Simulation summary

When trigonal MoRuIrO6 (#156) (under biaxial strain of +1% in the (0001) plane, other dimensions fixed) is calculated with r2SCAN, the ⟨dNN⟩ is 2.081 Å, the shortest O nearest-neighbour distance is 2.039 Å and the longest O bond length in the first coordination shell is 2.485 Å.
We ran r2SCAN on orthorhombic ordered LaZn0.5Cd0.5 (#25) (fixed La2ZnIn cell) and found that its ⟨dNN⟩ is 3.278 Å and its average of the 12 shortest interatomic distances from the Cd site is 3.435 Å.
When orthorhombic NbAuLi (#67) (fixed NbAuAg cell) is calculated with r2SCAN, the ⟨dNN⟩ is 2.725 Å and the average of the 12 shortest interatomic distances from the Li site is 2.979 Å.
When monoclinic Pb2SnSe3 (#11) (fixed Pb2SnS3 cell) is calculated with PBEsol, the ⟨dNN⟩ is 2.900 Å and the average of the 6 shortest interatomic distances from the Se site is 2.926 Å.
When hexagonal NaYO2 (#194) (+2% strain along [11-20], no Poisson relaxation) is calculated with r2SCAN, the ⟨dNN⟩ is 2.346 Å, the shortest O nearest-neighbour distance is 2.283 Å and the longest O bond length in the first coordination shell is 2.596 Å.
When Ba3Ca2Bi2O2 (P-4m2) (on the lattice of Sr3Ca2Bi2O2) is calculated with r2SCAN, the ⟨dNN⟩ is 2.697 Å and the average of the 2 shortest interatomic distances from the Ba site is 2.504 Å.
When tetragonal Cu4BP (#123) (fixed Ni4BP cell) is calculated with r2SCAN, the ⟨dNN⟩ is 2.129 Å and the average of the 10 shortest interatomic distances from the Cu site is 2.374 Å.
When ScCoSi (P4/nmm) (on the lattice of LuCoSi) is calculated with PBEsol, the ⟨dNN⟩ is 2.481 Å and the average of the 9 shortest interatomic distances from the Sc site is 2.833 Å.
We ran r2SCAN on tetragonal Mn2CoZn (#99) (under biaxial strain of +1.5% in the (100) plane, other dimensions fixed) and found that its ⟨dNN⟩ is 2.547 Å, its shortest Co nearest-neighbour distance is 2.477 Å and its longest Co bond length in the first coordination shell is 3.076 Å.
We ran r2SCAN on AlBNAs (R3m) (-3% biaxial strain in the (11-20) plane, other dimensions held) and found that its ⟨dNN⟩ is 1.760 Å, its shortest Al nearest-neighbour distance is 1.902 Å and its longest Al bond length in the first coordination shell is 1.920 Å.
We ran HSE06 on triclinic MnIn2S2Se2 (#1) (fixed MnGa2S2Se2 cell) and found that its ⟨dNN⟩ is 2.438 Å and its average of the 4 shortest interatomic distances from the In site is 2.498 Å.
When hexagonal PdWP2 (#194) (fixed NiWP2 cell) is calculated with r2SCAN, the ⟨dNN⟩ is 2.376 Å and the average of the 6 shortest interatomic distances from the Pd site is 2.374 Å.
When rhombohedral CdGeBr6 (#148) (fixed CdSiBr6 cell) is calculated with r2SCAN, the ⟨dNN⟩ is 2.532 Å and the average of the 6 shortest interatomic distances from the Ge site is 2.497 Å.
We ran r2SCAN on rhombohedral Ti2Ge5C7 (#160) (under biaxial strain of +2.4% in the (0001) plane, other dimensions fixed) and found that its ⟨dNN⟩ is 2.012 Å, its shortest C nearest-neighbour distance is 1.977 Å and its longest C bond length in the first coordination shell is 2.076 Å.
We ran r2SCAN on PdNiGe (P4/nmm) (+1.5% biaxial strain in the (110) plane, other dimensions held) and found that its ⟨dNN⟩ is 2.418 Å, its shortest Pd nearest-neighbour distance is 2.494 Å and its longest Pd bond length in the first coordination shell is 3.127 Å.
When orthorhombic BaCaCuAg (#38) (fixed BaCaAuAg cell) is calculated with r2SCAN, the ⟨dNN⟩ is 2.968 Å and the average of the 9 shortest interatomic distances from the Cu site is 3.196 Å.
When RbYTe2 (R3m) (on the lattice of CsYTe2) is calculated with r2SCAN, the ⟨dNN⟩ is 3.297 Å and the average of the 6 shortest interatomic distances from the Rb site is 3.799 Å.
When rhombohedral InGaPSb (#160) (fixed InGaAsSb cell) is calculated with r2SCAN, the ⟨dNN⟩ is 2.609 Å and the average of the 4 shortest interatomic distances from the P site is 2.587 Å.
We ran r2SCAN on rhombohedral In2Al3P4As (#160) (fixed In2Ga3P4As cell) and found that its ⟨dNN⟩ is 2.431 Å and its average of the 4 shortest interatomic distances from the Al site is 2.417 Å.
We ran r2SCAN on hexagonal CoSiN2 (#194) (fixed CoCN2 cell) and found that its ⟨dNN⟩ is 1.648 Å and its average of the 2 shortest interatomic distances from the Si site is 1.576 Å.
When Lu4SnC2Sb (P-6m2) (on the lattice of Sc4SnC2Sb) is calculated with r2SCAN, the ⟨dNN⟩ is 2.516 Å and the average of the 3 shortest interatomic distances from the Lu site is 2.335 Å.
We ran r2SCAN on YAgTiS4 (Imma) (on the lattice of YAgHfS4) and found that its ⟨dNN⟩ is 2.528 Å and its average of the 6 shortest interatomic distances from the Ti site is 2.503 Å.
We ran r2SCAN on tetragonal Rb2SF4Br2 (#139) (fixed Rb2SeF4Br2 cell) and found that its ⟨dNN⟩ is 2.227 Å and its average of the 4 shortest interatomic distances from the S site is 1.829 Å.
We ran r2SCAN on hexagonal Ti6InSn (#187) (fixed Ti6InGe cell) and found that its ⟨dNN⟩ is 2.869 Å and its average of the 12 shortest interatomic distances from the Sn site is 2.886 Å.
We ran r2SCAN on rhombohedral CaHOF (#160) (under biaxial strain of +1.6% in the (0001) plane, other dimensions fixed) and found that its ⟨dNN⟩ is 1.539 Å, its shortest H nearest-neighbour distance is 0.969 Å and its longest H bond length in the first coordination shell is 0.969 Å.
When tetragonal LaTaO4 (#141) (fixed LaVO4 cell) is calculated with HSE06, the ⟨dNN⟩ is 1.914 Å and the average of the 4 shortest interatomic distances from the Ta site is 1.821 Å.
We ran r2SCAN on trigonal In2GaP3 (#156) (under biaxial strain of -2.25% in the (0001) plane, other dimensions fixed) and found that its ⟨dNN⟩ is 2.421 Å, its shortest Ga nearest-neighbour distance is 2.334 Å and its longest Ga bond length in the first coordination shell is 2.407 Å.
We ran r2SCAN on ε-Cu3Sn (#59) ([010], [100] shear strain component = +3%) and found that its ⟨dNN⟩ is 2.602 Å and its shortest Cu nearest-neighbour distance is 2.578 Å.
We ran PBEsol on orthorhombic Ba2Al3Sn (#25) (fixed Ba2Ga3Sn cell) and found that its ⟨dNN⟩ is 2.896 Å and its average of the 3 shortest interatomic distances from the Al site is 2.569 Å.
When zinc-blende CdTe (F-43m) (+2% biaxial strain in the (111) plane, other dimensions held) is calculated with r2SCAN, the ⟨dNN⟩ is 2.867 Å, the shortest Te nearest-neighbour distance is 2.867 Å and the longest Te bond length in the first coordination shell is 2.882 Å.
When orthorhombic CdBe2S2Se (#44) (+1.6% strain along [100], no Poisson relaxation) is calculated with r2SCAN, the ⟨dNN⟩ is 2.205 Å, the shortest Se nearest-neighbour distance is 2.245 Å and the longest Se bond length in the first coordination shell is 2.245 Å.
We ran HSE06 on Cu2TiS3 (C2/m) (on the lattice of Cu2HfS3) and found that its ⟨dNN⟩ is 2.275 Å and its average of the 9 shortest interatomic distances from the Ti site is 2.656 Å.